DFT results

Formula, Symmetry, Case, Functional, Remark, Result, measured
PtAu2Sn3, R-3c, "In at the Sn position, sublattice concentration 1/12", r2SCAN, -, density of states within about 0.4 eV of the Fermi level 0.362 states/eV per atom, -
Rb3FeO3, C2/m, "Sn at the Fe position, sublattice concentration 1/6", LDA, -, net spin moment of the cell 4 μB; largest spin moment on one atom 3.785 μB, -
LuFe4Ge2, -, "(100) film, about 10 Å thick, with Si for the outermost Ge", HSE06, -, density of states within about 0.2 eV of the Fermi level 0.387 states/eV per atom; spin polarisation near the Fermi level -10.27 %; largest spin moment on one atom 3.016 μB, -
In4Ga3P6As, Imm2, "neutral P vacancy (site 3 of 6), relative to the pure elements, supercell of 28 atoms", r2SCAN, -, formation energy 2.7 eV, -
Cd2AlBiO6, R3, "neutral Cd vacancy (site 1 of 2), 40-atom supercell", r2SCAN, -, net spin moment of the cell 2 μB; largest spin moment on one atom 0.193 μB, -
In3GaSb4, C2, "Te substituting for Sb (site 1 of 2), 1 in 12", HSE06, doubtful: it includes the strain energy of another functional's geometry, substitution energy -0.3 eV, -
Rh2CoSe6, -, "thin (100)-oriented layer, thickness: approx. 9 Å, indexing: ordered cell, substitution: Te for outermost Se", rMS-RPBEl, -, work function 4.4 eV, -
Ga3Al2Sb5, C2, "(100) surface, 4.8 Å film", PBEsol, -, mean distance to the nearest neighbour 2.705 Å; distance between the film's outermost nuclei 4.101 Å; shortest distance between two atoms 2.642 Å, -
Pb4SnSe3TeS, Pm, -, r2SCAN, doubtful: the gap is so narrow that the bands may be inverted, hole mass (harmonic mean over directions) 0.133 m_e, -
Mg2Pb4S3Se3, P1, "Cl at the S position (site 2 of 3), sublattice concentration 1/6", r2SCAN+SOC, doubtful: it includes the strain energy of another functional's geometry, substitution energy -0.2 eV, -
Cs4HgP2, R-3m, -, PBEsol, -, elastic constant C13 6.91 GPa; elastic constant C33 32.88 GPa; elastic constant C44 4.63 GPa; Poisson's ratio (Hill average) 0.303; longitudinal speed of sound in a polycrystal 2.285 km/s; transverse speed of sound in a polycrystal 1.214 km/s, -
Mg3Pd2In, P4/mmm, "(110) surface, 4.4 Å film", HISS, doubtful: it includes the strain energy of another functional's geometry, surface energy 1.0 J/m2, -
AsS, C2/m, "Sb substituting for S, 1 in 24", HSE06+D3(BJ), -, density of states within about 0.4 eV of the Fermi level 0.066 states/eV per atom, -
elemental selenium (Se), Pm-3m, "(111) surface plane, 9.7 Å thick film", LDA, doubtful, work function 5.9 eV, Se (phase not stated): work function 5.9 eV (clean surface in vacuum)
Y3IrO, Cmcm, -, PBEsol, -, bulk modulus 106 GPa, -
Ta5W, P4/mmm, -, PBEsol, -, volume 17 Å³/atom, -
MnAu3(0001) slab, P6_3/mmc, 11.7 Å thick film, PBEsol, not the ground state, mean distance to the nearest neighbour 2.802 Å; distance between the film's outermost nuclei 9.434 Å; shortest distance between two atoms 2.784 Å, -
CoNi2Sn4(110) slab, C2/m, 7.6 Å thick film, r2SCAN, -, work function 4.5 eV, -
Fe2RhAu, P4/mmm, "neutral Au vacancy, 32-atom cell, from the pure elements", TM, doubtful: it includes the strain energy of another functional's geometry, formation energy 2.4 eV, -
Fe5Ir4(110) slab, I4/mmm, 11.0 Å thick film, PBEsol, -, density of states within about 0.2 eV of the Fermi level 1.419 states/eV per atom; spin polarisation near the Fermi level -5.98 %; largest spin moment on one atom 2.651 μB, -
Cs2KRbCa4Bi4, I4mm, -, r2SCAN, -, bulk modulus 17 GPa, -
CeTeCl, P4/nmm, "(001) surface, 8.1 Å film", WC, -, density of states within about 0.2 eV of the Fermi level 3.395 states/eV per atom; spin polarisation near the Fermi level 99.58 %; largest spin moment on one atom 1.001 μB, -
TaRhCoZn, I-4m2, "neutral Co on the Rh site, 32-atom supercell", SOGGA, -, density of states within about 0.4 eV of the Fermi level 0.445 states/eV per atom, -
MnCoGe, P6_3/mmc, "Ru at the Co position, sublattice concentration 1/12", PBEsol+DMFT, -, largest lasting moment of a d shell in the paramagnet 2.798 μB; largest instantaneous moment of a d shell 3.127 μB, -